Calculated properties

At the TM level, BaAuAl2Ge (space group I4mm, #107) shows a N(E) within ~0.4 eV of EF of 0.329 states/eV per atom.